According to r²SCAN+rVV10, SnAgLiCl₄ (Imma, #74) has a distance to the convex hull of 63 meV atom⁻¹, a cohesive energy of 3.19 eV/atom, a D_calc of 3.61 g/cm3 and an E_form (SOC) of -1.253 eV/atom.
According to r²SCAN+rVV10, C₂₆H₂₀N₂O₂S₄ (P1̄, #2) has a m* of holes at 5° from the a-axis of 3.2 mₑ and a hole effective mass mh* at 3° from [010] of 6.3 mₑ.
According to HSE06 hybrid DFT, C₁₂H₂₀CuN₁₀O₆ (P1̄, #2) has a calculated E_gap of 4.25 eV.
According to r²SCAN+rVV10, Al₂BaTe₄ (I422, #97) has a K/μ of 1.60, a longitudinal sound velocity vL of 3.23 km s⁻¹, a transverse sound velocity of 1.89 km s⁻¹, a mean sound velocity vm of 2.10 km s⁻¹, a Debye temperature θD of 191 K and a κph,min of 0.36 W/(m K).
According to r²SCAN+rVV10, ULa₃Na₃Te₈ (R3̄m, #166) has a magnetization of 0.043 T.
At the r²SCAN+rVV10 level, GaIn₂As₃ (I4̄m2, #119) shows a shear modulus G of 33.0 GPa, an elastic modulus of 84.5 GPa, a Poisson ratio of 0.28, a D_calc of 5.54 g/cm3, an incompressibility K of 64.0 GPa and an elastic anisotropy index Aᵁ of 0.57.
At the r²SCAN+rVV10 level, Bi₄Ir (I4₁/a, #88) shows a D(EF) of 0.37 per eV per atom.
At the r2SCAN meta-GGA level, Au₂PtMg₃Y₃ (P6̄2m, #189) shows a lightness (L*) of 83, a redness (a*) of -5, a b* coordinate in CIELAB colour space of 6 and a C*ab of 8.
According to r²SCAN+rVV10, ordered Cs₀.₅Rb₀.₅Cl₃ (P2/m, #10) has a conduction-band density-of-states effective mass of 5.8 mₑ, a CB effective density of states at 300 K of 3.5e+20 cm⁻³, an energy offset of the second conduction band from the first of 0.11 eV, a hole effective mass mp* of 7.0 mₑ, a density of states effective mass of holes of 7.3 mₑ and an effective density of states at the valence band edge at 300 K of 5e+20 cm⁻³.
At the HSE06 hybrid DFT level, SnAgH₂F₈ (P1̄, #2) shows a calculated minimum direct energy gap of 3.23 eV and a bandgap calculated with spin–orbit coupling (SOC) of 3.16 eV.
At the r2SCAN meta-GGA level, Al₆Ru₅Mn (Immm, #71) shows an average Bader volume of Mn of 13.1 Å^3, an average Bader volume of Ru of 23.0 Å^3 and an average Bader volume of Al of 5.5 Å^3.
At the r2SCAN meta-GGA level, Ni₂LuB₂ (C2/c, #15) shows an unscreened plasma frequency of 3.49 eV, a root-mean-square Fermi velocity of 3.41 ×10⁵ m/s, a product of resistivity and mean free path of 15.4 ×10⁻¹⁶ Ω m², an ωp,min of 2.63 eV, a maximum plasma energy ħω_p of 4.11 eV and a best-axis ρλ of 12.0 ×10⁻¹⁶ Ω m².
According to r2SCAN meta-GGA, PdSc₂ (Fd3̄m, #227) has a NN Sc–Pd separation of 2.74 angstrom.
According to r²SCAN+rVV10, C₆H₆ClO₂PSn (P1̄, #2) has a stiffness matrix element C45 of -1.0 GPa, a stiffness matrix element C46 of 0.3 GPa and a stiffness matrix element C56 of 0.7 GPa.
According to r2SCAN meta-GGA, NiBe (Pm-3m) has a B0 of 199 GPa.
According to r²SCAN+rVV10, Bi₃Ca₇N₂ (I4/mmm, #139) has a Re εr at 633 nm wavelength of 6.7 and an imaginary permittivity ε″ at 633 nm of 0.49.
At the r²SCAN+rVV10 level, Ta₃I₇ (Cmce, #64) shows a hole effective mass along [100] of 2.4 mₑ, a hole eff. mass (b direction) of 3.4 mₑ and a c-axis hole effective mass of 8.8 mₑ.
At the r2SCAN meta-GGA level, AuCaSb (P6₃mc, #186) shows an average Bader volume of Ca of 14.4 Å^3, an average Bader volume of Au of 29.0 Å^3 and an average Bader volume of Sb of 31.9 Å^3.
At the r2SCAN meta-GGA level, Ga₃Ru₂Ni (Cmmm, #65) shows a shear modulus G of 99.0 GPa, an elastic modulus of 256 GPa, a Poisson ratio of 0.29, a D_calc of 9.98 g/cm3, an incompressibility K of 206 GPa and an elastic anisotropy index Aᵁ of 0.07.
At the r2SCAN meta-GGA level, InZnZr (Amm2, #38) shows an average Bader volume of Zr of 17.0 Å^3, an average Bader volume of Zn of 18.6 Å^3 and an average Bader volume of In of 23.5 Å^3.
At the r2SCAN meta-GGA level, SnCa (I4/mmm, #139) shows an energy width ΔE of the hyperbolic window of 0.00 eV and a mean ε2 over 800–2500 nm (interband only, no Drude term) of 19.
At the GW (G0W0 from r²SCAN) level, Rb₃B₁₂H₁₂I (R3̄m, #166) shows a calculated E_gap of 7.38 eV.
According to r2SCAN meta-GGA, Pd6AgSn (P4/mmm) has a D(EF) of 0.73 per eV per atom.
At the r2SCAN meta-GGA level, Mn₈MoNb₃ (P1, #1) shows a magnetic moment per atom of 0.00 μ_B/atom.
At the r2SCAN meta-GGA level, ordered Ta₀.₅Nb₀.₅Sb₂ (Cm, #8) shows a calculated E_gap of 0.00 eV.
According to r2SCAN meta-GGA, Sn₂Zn₄Ca₃ (C2/m, #12) has a heat of formation of -0.48 eV/atom.
At the r2SCAN meta-GGA level, ordered Hf₀.₂₅Ti₀.₇₅ (Cmcm, #63) shows a Ti–Ti nearest-neighbor distance of 2.93 angstrom and a NN Hf–Ti separation of 2.95 angstrom.
At the r²SCAN+rVV10 level, Y₈P₃Te₄S (R3̄m, #166) shows a ρ × λ (worst axis) of 53.1 ×10⁻¹⁶ Ω m².
According to r²SCAN+U+rVV10, In₂MnCdCl₆ (R3̄, #148) has a number of 5p electrons per indium atom in filled states of 0.7, a number of 3p electrons per chlorine atom in filled states of 5.6 and a barycentre of the filled part of the Cl 3p band referenced to the valence band edge Ev of -2.49 eV.
According to r²SCAN+rVV10, C₅H₄CdN₁₀ (P1̄, #2) has a ⟨q_Bader⟩(Cd) of 1.31 e, a ⟨q_Bader⟩(C) of 0.75 e, a ⟨q_Bader⟩(N) of -0.56 e and a ⟨q_Bader⟩(H) of 0.15 e.
At the HSE06 hybrid DFT level, Ir₂NiBa (R3m, #160) shows a calculated E_gap of 0.00 eV.
At the r2SCAN meta-GGA level, AlCuPd₄ (Cmmm, #65) shows an unscreened Drude plasma energy of 5.92 eV, a lowest of the three principal unscreened plasma energies of 5.31 eV, a plasmonic figure of merit −ε′/ε″ at 633 nm of 0.58, a solar absorptance of an opaque sample of 34 %, a daylight transmittance of a 10 nm film of 30 % and an energy width ΔE of the hyperbolic window of 0.00 eV.